formula & space group & method & result \\
\hline
CaFe2AmO6 & #4 & r2SCAN+U & zz component of the Ca electric-field-gradient tensor in its principal axis system -2.44 ×10²¹ V/m²; ηQ(Ca) 0.84; unsigned quadrupole coupling constant (QCC) of Ca 2.41 MHz; highest NQR transition frequency for Ca 0.477 MHz \\
CrVO4-type InPO4 & Cmcm & r²SCAN & zz component of the In electric-field-gradient tensor in its principal axis system 15.8 ×10²¹ V/m²; ηQ(In) 0.30; unsigned quadrupole coupling constant (QCC) of In 294 MHz; highest NQR transition frequency for In 48.7 MHz; zz component of the P electric-field-gradient tensor in its principal axis system -2.61 ×10²¹ V/m²; ηQ(P) 0.62 \\
In3Ga9Sn2 & Immm & r²SCAN & zz component of the Sn electric-field-gradient tensor in its principal axis system -3.90 ×10²¹ V/m²; ηQ(Sn) 0.92 \\
C15H13ClI2N2O3 & #2 & r2SCAN+rVV10 & zz component of the Cl electric-field-gradient tensor in its principal axis system 35.3 ×10²¹ V/m²; ηQ(Cl) 0.07; unsigned quadrupole coupling constant (QCC) of Cl 69.7 MHz; highest NQR transition frequency for Cl 34.9 MHz \\
PbC12N4H10Cl2 & P-1 & r2SCAN+rVV10 & zz component of the Pb electric-field-gradient tensor in its principal axis system -1.33 ×10²¹ V/m²; ηQ(Pb) 0.97; zz component of the Cl electric-field-gradient tensor in its principal axis system -3.98 ×10²¹ V/m²; ηQ(Cl) 0.24; unsigned quadrupole coupling constant (QCC) of Cl 7.86 MHz; highest NQR transition frequency for Cl 3.97 MHz \\
Sr3In2Ga9 & #71 & r²SCAN & zz component of the In electric-field-gradient tensor in its principal axis system -7.93 ×10²¹ V/m²; ηQ(In) 0.70; unsigned quadrupole coupling constant (QCC) of In 148 MHz; highest NQR transition frequency for In 23.7 MHz \\
CoInGa2O6 & C2/c & r2SCAN+U & zz component of the Co electric-field-gradient tensor in its principal axis system 11.4 ×10²¹ V/m²; ηQ(Co) 0.15; unsigned quadrupole coupling constant (QCC) of Co 116 MHz; highest NQR transition frequency for Co 24.8 MHz; zz component of the In electric-field-gradient tensor in its principal axis system 6.38 ×10²¹ V/m²; ηQ(In) 0.14 \\
Sr3Bi2O & #63 & r2SCAN+rVV10 & zz component of the O electric-field-gradient tensor in its principal axis system -1.10 ×10²¹ V/m²; ηQ(O) 0.99; unsigned quadrupole coupling constant (QCC) of O 0.683 MHz; highest NQR transition frequency for O 0.181 MHz \\
ZrTi4Zn & P4/mmm & r²SCAN & zz component of the Zr electric-field-gradient tensor in its principal axis system -7.83 ×10²¹ V/m²; ηQ(Zr) 0.00; unsigned quadrupole coupling constant (QCC) of Zr 33.3 MHz; highest NQR transition frequency for Zr 9.99 MHz; zz component of the Zn electric-field-gradient tensor in its principal axis system -1.73 ×10²¹ V/m²; ηQ(Zn) 0.00 \\
HfRh2 & #65 & r²SCAN & zz component of the Hf electric-field-gradient tensor in its principal axis system 3.58 ×10²¹ V/m²; ηQ(Hf) 0.71; unsigned quadrupole coupling constant (QCC) of Hf 292 MHz; highest NQR transition frequency for Hf 59.2 MHz \\
La5Pd2Ge5 & #12 & r²SCAN & zz component of the Pd electric-field-gradient tensor in its principal axis system 18.1 ×10²¹ V/m²; ηQ(Pd) 0.12; unsigned quadrupole coupling constant (QCC) of Pd 289 MHz; highest NQR transition frequency for Pd 86.5 MHz \\
Sr3Mg4Sn4 & #71 & r²SCAN & zz component of the Mg electric-field-gradient tensor in its principal axis system -0.46 ×10²¹ V/m²; ηQ(Mg) 0.68; unsigned quadrupole coupling constant (QCC) of Mg 2.22 MHz; highest NQR transition frequency for Mg 0.620 MHz \\
Ta2Mn3Ni & #166 & r²SCAN & zz component of the Ta electric-field-gradient tensor in its principal axis system -5.57 ×10²¹ V/m²; ηQ(Ta) 0.98; unsigned quadrupole coupling constant (QCC) of Ta 427 MHz; highest NQR transition frequency for Ta 81.9 MHz; zz component of the Mn electric-field-gradient tensor in its principal axis system -2.03 ×10²¹ V/m²; ηQ(Mn) 0.45 \\
RbHg2UI6 & #148 & r2SCAN+U & zz component of the Rb electric-field-gradient tensor in its principal axis system 0.45 ×10²¹ V/m²; ηQ(Rb) 0.01; unsigned quadrupole coupling constant (QCC) of Rb 1.45 MHz; highest NQR transition frequency for Rb 0.724 MHz; zz component of the I electric-field-gradient tensor in its principal axis system 19.4 ×10²¹ V/m²; ηQ(I) 0.04 \\
Ba(PF6)F & #2 & r²SCAN & zz component of the Ba electric-field-gradient tensor in its principal axis system 13.5 ×10²¹ V/m²; ηQ(Ba) 0.90; unsigned quadrupole coupling constant (QCC) of Ba 76.9 MHz; highest NQR transition frequency for Ba 43.4 MHz; zz component of the P electric-field-gradient tensor in its principal axis system -0.167 ×10²¹ V/m²; ηQ(P) 0.34 \\
Cu3ScTe3 & R-3 & r²SCAN & zz component of the Sc electric-field-gradient tensor in its principal axis system 0.61 ×10²¹ V/m²; ηQ(Sc) 0.00; unsigned quadrupole coupling constant (QCC) of Sc 3.26 MHz; highest NQR transition frequency for Sc 0.698 MHz; zz component of the Cu electric-field-gradient tensor in its principal axis system -1.46 ×10²¹ V/m²; ηQ(Cu) 0.94 \\
Sr2PdSb2 & #12 & r2SCAN+rVV10 & zz component of the Pd electric-field-gradient tensor in its principal axis system 12.6 ×10²¹ V/m²; ηQ(Pd) 0.12; unsigned quadrupole coupling constant (QCC) of Pd 201 MHz; highest NQR transition frequency for Pd 60.0 MHz \\
Ca5In2Ga2 & #64 & r²SCAN & zz component of the In electric-field-gradient tensor in its principal axis system -10.7 ×10²¹ V/m²; ηQ(In) 0.99; unsigned quadrupole coupling constant (QCC) of In 200 MHz; highest NQR transition frequency for In 30.6 MHz; zz component of the Ga electric-field-gradient tensor in its principal axis system -8.87 ×10²¹ V/m²; ηQ(Ga) 0.25 \\
LiCu6Al & #187 & r²SCAN & zz component of the Li electric-field-gradient tensor in its principal axis system -0.04 ×10²¹ V/m²; ηQ(Li) 0.00; unsigned quadrupole coupling constant (QCC) of Li 0.041 MHz; highest NQR transition frequency for Li 0.020 MHz; zz component of the Al electric-field-gradient tensor in its principal axis system 0.21 ×10²¹ V/m²; ηQ(Al) 0.00 \\
YFe5P3 & #62 & r²SCAN & zz component of the Y electric-field-gradient tensor in its principal axis system -1.51 ×10²¹ V/m²; ηQ(Y) 0.46 \\
CuAg2Zn6 & #65 & r²SCAN & zz component of the Cu electric-field-gradient tensor in its principal axis system 2.80 ×10²¹ V/m²; ηQ(Cu) 0.13; unsigned quadrupole coupling constant (QCC) of Cu 14.9 MHz; highest NQR transition frequency for Cu 7.46 MHz; zz component of the Ag electric-field-gradient tensor in its principal axis system 1.86 ×10²¹ V/m²; ηQ(Ag) 0.57 \\
C2H5CuINS & #159 & r2SCAN+rVV10 & zz component of the I electric-field-gradient tensor in its principal axis system 26.6 ×10²¹ V/m²; ηQ(I) 0.57; unsigned quadrupole coupling constant (QCC) of I 442 MHz; highest NQR transition frequency for I 126 MHz \\
K2Zr7Cl18 & #2 & r2SCAN+rVV10 & zz component of the K electric-field-gradient tensor in its principal axis system -0.33 ×10²¹ V/m²; ηQ(K) 0.37; unsigned quadrupole coupling constant (QCC) of K 0.488 MHz; highest NQR transition frequency for K 0.249 MHz \\
C20H15I2NO & #2 & r2SCAN+rVV10 & zz component of the O electric-field-gradient tensor in its principal axis system -14.6 ×10²¹ V/m²; ηQ(O) 0.23; unsigned quadrupole coupling constant (QCC) of O 9.06 MHz; highest NQR transition frequency for O 2.69 MHz; zz component of the N electric-field-gradient tensor in its principal axis system -8.82 ×10²¹ V/m²; ηQ(N) 0.06 \\
Ta2FeRu5B2 & #127 & r²SCAN & zz component of the Ta electric-field-gradient tensor in its principal axis system 10.8 ×10²¹ V/m²; ηQ(Ta) 0.56; unsigned quadrupole coupling constant (QCC) of Ta 828 MHz; highest NQR transition frequency for Ta 172 MHz; zz component of the Fe electric-field-gradient tensor in its principal axis system -0.95 ×10²¹ V/m²; ηQ(Fe) 0.00 \\
GdYO2Se & #156 & r²SCAN & zz component of the Se electric-field-gradient tensor in its principal axis system 6.00 ×10²¹ V/m²; ηQ(Se) 0.00 \\
TiMn2AlC2 & #194 & r²SCAN & zz component of the C electric-field-gradient tensor in its principal axis system 0.01 ×10²¹ V/m² \\
Y2CuZn2 & #71 & r²SCAN & zz component of the Zn electric-field-gradient tensor in its principal axis system -2.32 ×10²¹ V/m²; ηQ(Zn) 0.67; unsigned quadrupole coupling constant (QCC) of Zn 6.83 MHz; highest NQR transition frequency for Zn 1.91 MHz \\
BaIr2P2 & #15 & r²SCAN & zz component of the Ba electric-field-gradient tensor in its principal axis system -3.77 ×10²¹ V/m²; ηQ(Ba) 0.83; unsigned quadrupole coupling constant (QCC) of Ba 21.5 MHz; highest NQR transition frequency for Ba 11.9 MHz; zz component of the P electric-field-gradient tensor in its principal axis system -3.23 ×10²¹ V/m²; ηQ(P) 0.54 \\
Sr3InAlO6 & R-3c & r²SCAN & zz component of the Sr electric-field-gradient tensor in its principal axis system 5.62 ×10²¹ V/m²; ηQ(Sr) 0.49; unsigned quadrupole coupling constant (QCC) of Sr 41.4 MHz; highest NQR transition frequency for Sr 6.77 MHz; zz component of the In electric-field-gradient tensor in its principal axis system -11.7 ×10²¹ V/m²; ηQ(In) 0.00 \\
MgZn2CrN4 & #31 & r²SCAN & zz component of the Mg electric-field-gradient tensor in its principal axis system -0.79 ×10²¹ V/m²; ηQ(Mg) 0.67; unsigned quadrupole coupling constant (QCC) of Mg 3.82 MHz; highest NQR transition frequency for Mg 1.07 MHz; zz component of the Zn electric-field-gradient tensor in its principal axis system 1.33 ×10²¹ V/m²; ηQ(Zn) 0.61 \\
K2Cu2PaTe4 & #12 & r2SCAN+rVV10 & zz component of the K electric-field-gradient tensor in its principal axis system -0.62 ×10²¹ V/m²; ηQ(K) 0.18; unsigned quadrupole coupling constant (QCC) of K 0.897 MHz; highest NQR transition frequency for K 0.451 MHz; zz component of the Cu electric-field-gradient tensor in its principal axis system 1.51 ×10²¹ V/m²; ηQ(Cu) 0.55 \\